Calculated properties

MoCl5 adsorbed on chlorinated rutile TiO2(110), with 2.6 terminal Cl and 2.6 bridging Cl per nm², coverage 0.87 per nm², intact by HSE06-D3//r²SCAN+rVV10 (remark: not checked against measurements; depends on the slab's thickness) -> adsorption energy (negative if bound) -1.38 eV
Co(Me-amd)2 adsorbed on Co/Si-terminated CoSi2(110), Me-amd: N,N'-dimethylacetamidinate by r²SCAN+rVV10//rev-vdW-DF2 (remark: the same calculation in rev-vdW-DF2 missed its lab check; may be bound too weakly, as this method favours another spin) -> adsorption energy (negative if bound) -3.77 eV, formation energy (against Co(s), CH4(g), NH3(g) and H2(g)) 8.07 eV
SiH3N(CH3)2 adsorbed on Si-terminated Mo3Si(110) precovered with 7.4 Br per nm², 1.35 nm² cell by rev-vdW-DF2 (remark: this method missed its lab check on clean surfaces) -> adsorption energy (negative if bound) -0.43 eV
O3 on CO-precovered Ru(0001) (9.8 CO/nm²), 1.02 nm² surface supercell by r²SCAN+rVV10//rev-vdW-DF2 (remark: the same calculation in rev-vdW-DF2 missed its lab check on clean surfaces; an adsorbed state may be short-lived; it may split as it lands) -> adsorption energy (negative if bound) -3.36 eV
Ni(Me-amd)2 adsorbed on Al/Ni-terminated NiAl(110) precovered with 12.2 Al per nm², 1.64 nm² cell, Me-amd: N,N'-dimethylacetamidinate by optB88-vdW//rev-vdW-DF2 (remark: the same calculation in rev-vdW-DF2 missed its lab check on clean surfaces; the surface itself rearranges; an adsorbed state may be short-lived) -> adsorption energy (negative if bound) -5.00 eV, change in adsorption energy from the clean surface (positive if weaker) -1.49 eV
Ru/Si-terminated CsCl-type RuSi(110) precovered with 14.4 Si per nm², with SiCl2 adsorbed, 0.97 nm² surface supercell by optB88-vdW//rev-vdW-DF2 (remark: the same calculation in rev-vdW-DF2 missed its lab check on clean surfaces; the surface itself rearranges) -> adsorption energy (negative if bound) -1.88 eV, change in adsorption energy from the clean surface (positive if weaker) 0.60 eV
SiH2Cl2 adsorbed on fluorinated hexagonal La2O3(0001), with 15.0 F per nm², coverage 0.83 per nm², intact by HSE06-D3//r²SCAN+rVV10 (remark: not checked against measurements; one of several forms of this termination; the surface is metastable, as it has a lower form) -> adsorption energy (negative if bound) -0.74 eV
SiH2(NEt2)2 adsorbed on hydroxylated β-Ga2O3(010), with 5.8 terminal OH and 5.8 bridging OH per nm², molecular adsorption, coverage 0.49 nm⁻² by HSE06-D3//r²SCAN+rVV10 (remark: not checked against measurements; at best metastable, as a reacted form is lower in r2SCAN+rVV10) -> adsorption energy (negative if bound) -1.08 eV
trisilylamine adsorbed on bare bixbyite Y2O3(111), molecular adsorption, coverage 0.52 nm⁻² by r²SCAN+rVV10 in VASP (remark: not checked against measurements; at best metastable, as a reacted form is lower in r2SCAN+rVV10) -> adsorption energy (negative if bound) -2.02 eV
AlCl3 adsorbed on Al-terminated θ-CuAl2(001) precovered with 2.2 Me-amd per nm², 1.83 nm² cell, Me-amd: N,N'-dimethylacetamidinate by r²SCAN+rVV10//rev-vdW-DF2 (remark: the same calculation in rev-vdW-DF2 missed its lab check on clean surfaces; the layer has a lower arrangement that the search missed) -> adsorption energy (negative if bound) -2.28 eV
SiMe3(NMe2) adsorbed on GaN(10-10), with one NH2 on each top Ga and one H on each top N, molecular adsorption, coverage 1.01 nm⁻² by r²SCAN+rVV10 (remark: not checked against measurements) -> adsorption energy (negative if bound) -0.62 eV
Mo(CO)6 on clean monoclinic HfO2(001), molecular adsorption, coverage 0.95 nm⁻² by rev-vdW-DF2//r²SCAN+rVV10 (remark: not checked against measurements; the surface is metastable, as it has a lower form; a bond of the surface opens) -> adsorption energy (negative if bound) -1.71 eV
Al(CH3)3 adsorbed on the Mo(110) surface with 2.3 preadsorbed acetylacetonate ligands per nm², 1.75 nm² cell, acac: acetylacetonate by r²SCAN+rVV10//rev-vdW-DF2 (remark: the same calculation in rev-vdW-DF2 missed its lab check on clean surfaces; the layer has a lower arrangement that the search missed) -> adsorption energy (negative if bound) -1.53 eV
NO adsorbed on the Rh(111) surface with 1.9 preadsorbed acetylacetonate ligands per nm², 1.57 nm² cell, acac: acetylacetonate by RPBE//rev-vdW-DF2 (remark: the same calculation in rev-vdW-DF2 missed its lab check on clean surfaces) -> adsorption energy (negative if bound) -1.94 eV
ClF3 adsorbed on β-Si3N4(0001) with 6.0 OH and 6.0 NH per nm², coverage 0.67 per nm², intact by ωB97M-V//r²SCAN+rVV10 (remark: not checked against measurements; the surface is metastable, as it has a lower form; at best metastable, as a reacted form is lower in r2SCAN+rVV10) -> adsorption energy (negative if bound) -0.41 eV
SiH2(NHtBu)2 adsorbed on 4H-SiC(0001), with one H on each top Si atom, molecular adsorption, coverage 0.64 nm⁻² by ωB97M-V//r²SCAN+rVV10 (remark: not checked against measurements) -> adsorption energy (negative if bound) -0.64 eV